With r2SCAN+rVV10, we obtain for a single Co adatom on free-standing pristine graphene under 2% biaxial tensile strain (where it lands) (remark: the spin state depends on the k-mesh) a Hirshfeld-partitioned spin magnetization on Co of 2.71 Bohr magnetons and a total magnetic moment of 2.77 Bohr magnetons. Calculations on the cyclo[C(CHCH3)CHCHCHCH] surface species on rhodium (211) with detailed balance with unit sticking on RPBE//rev-vdW-DF2 (remark: the same calculation in rev-vdW-DF2 missed its lab check on binding energies) yield a log10 of the thermal desorption rate constant k_des in s⁻¹ at 200 °C of 0.3, a log10 of the thermal desorption rate constant k_des in s⁻¹ at 300 °C of 3.5 and a log10 of the thermal desorption rate constant k_des in s⁻¹ at 400 °C of 5.8.